formula; case; functional; length of its F-Si bond to the surface (before the kick) [Å]; Bader charge of the kicked F (before the kick) [e]
Si0.5Ge0.5(100)-(2×1):H, one H per dimer atom, with an F areal density of 4.9 nm⁻² replacing H; recoil ejection of F from the surface, topmost F, bonded to 1 surface Si atom, initial velocity along the outward normal, 1.22 nm² supercell, T = 0 K; DFT (r2SCAN); 1.58; -0.84